Computed values

* chlorinated (1̄11)-oriented slab of monoclinic HfO₂ with 9.2 × 10¹⁴ chlorine atoms per cm², reaction Hf(hfac)3* + Cl* → Hf vacancy + HfCl(hfac)3(g) at a top Hf atom (originally bonded to 4 O and 3 Cl), 1.31 nm^2 surface supercell: rev-vdW-DF2//r²SCAN+rVV10 (remark: not checked against measurements; a state may be metastable; crowded by its periodic images; includes the strain of a crowded layer; may include a rearrangement of the surface) desorption energy of the volatile etch product 1.46 eV
* α-AlF₃, (112̄0) surface, reaction Al(acac)2* + F* → Al vacancy + AlF(acac)2(g) at a top Al atom (originally bonded to 5 F), 1.39 nm^2 surface supercell: RPBE//r²SCAN+rVV10 (remark: not checked against measurements; a state may be metastable) desorption energy of the volatile etch product 1.47 eV
* HfF₄(100), reaction Hf(CF3COO)2* + 2 F* → Hf vacancy + HfF2(CF3COO)2(g) at a top Hf atom (originally bonded to 6 F), 1.52 nm^2 surface supercell: RPBE//r²SCAN+rVV10 (remark: not checked against measurements) desorption energy of the volatile etch product 0.57 eV
* a-Al₂O₃ with an areal fluorine density of 7.2×10¹⁴ cm⁻², reaction Al(CH3)2* + F* → Al vacancy + AlF(CH3)2(g) at a top Al atom (originally bonded to 2 O and 2 F), 1.11 nm^2 surface supercell: r²SCAN+rVV10 (remark: not checked against measurements; a state may be metastable; one patch of a glass that a learned potential made; the surface is metastable, as it has a lower form) desorption energy of the volatile etch product 2.72 eV
* fluorinated β-Ga₂O₃(010), θ(F) = 11.6 nm⁻², reaction Ga(tfac)2* + F* → Ga vacancy + GaF(tfac)2(g) (tfac = trifluoroacetylacetonate) at a top Ga atom (originally bonded to 3 F and 2 O), 1.37 nm^2 surface supercell: ωB97M-V//r²SCAN+rVV10 (remark: not checked against measurements; a state may be metastable; the surface is metastable, as it has a lower form) desorption energy of the volatile etch product 4.54 eV
* NiCl₂(101̄4), reaction Ni(hfac)2* → Ni vacancy + Ni(hfac)2(g) at a top Ni atom (originally bonded to 5 Cl), 1.44 nm^2 surface supercell: ωB97M-V//r²SCAN+rVV10 (remark: not checked against measurements; a structure isn't fully relaxed; another spin state is close in energy; crowded by its periodic images) desorption energy of the volatile etch product 2.50 eV
* GaF₃(011̄2) surface at its five-coordinated site, reaction GaI3* → Ga vacancy + GaI3(g) at a top Ga atom (originally bonded to 5 F), 2.01 nm^2 surface supercell: rev-vdW-DF2//r²SCAN+rVV10 (remark: not checked against measurements; a state may be metastable) desorption energy of the volatile etch product 1.98 eV